First-principles data

compound	symmetry	functional	net moment [μB/atom]
Zr5B8Sb2	P-6m2	r²SCAN	0.00
PtCu2Ag5	P4/mmm	r²SCAN	0.00
LiMgCl3	R3c	r²SCAN+rVV10	0.00
MgGe2S2	P-3m1	r²SCAN	0.00